Computed values

| Formula | Symmetry | Functional | Remark | Bulk modulus K [GPa] | measured |
|---|---|---|---|---|---|
| K₅AgO₂Te | P4/mmm | GGA-PBEsol | - | 24 | - |
| HfNiSi₂ | Pmn2₁ | SevenNet-0 (machine-learned potential) | - | 153 | - |
| γ-H₄NI | - | DFT-LDA | - | 15 | H4NI (8-coordinate, Pm-3m): bulk modulus = 18.8 GPa (8-coordinate polymorph) |
| Zr₂CoNiSb₂ | P4̄m2 | r²SCAN | - | 139 | - |
| Cs₂YScS₄ | P3̄m1 | SevenNet-l3i5 (machine-learned potential) | - | 42 | - |
| Mo₂FePt₉ | P4/mmm | GGA-PBEsol | doubtful | 277 | - |
| HfNbSe₄ | P3̄m1 | rVV10 | - | 39 | - |
| PuAl₃ | Pm3̄m | MACE-MPA-0 (machine-learned potential) | not the ground state | 76 | - |